rev-vdW-DF2 predicts that Ru(C2H5)Cp(CO)2 adsorbed on Ru(10-15) precovered with 8.9 O per nm² (1.69 nm² surface supercell) (remark: the layer rearranges into a higher form than its reference, and a lower one may exist; the layer has a lower arrangement that the search missed; the search may have missed a lower arrangement of the layer) has a shortest bond between an Ru atom of the adsorbate and an Ru atom of the surface of 2.70 Å, a d(C_ads–Ru_surf), shortest of 2.04 Å, a d(O_ads–Ru_surf), shortest of 2.29 Å, a r_max(Ru–C), adsorbate-internal bonds of 2.35 Å, a longest C-C bond length in the adsorbate of 1.51 Å and a r_max(C–O), adsorbate-internal bonds of 1.21 Å.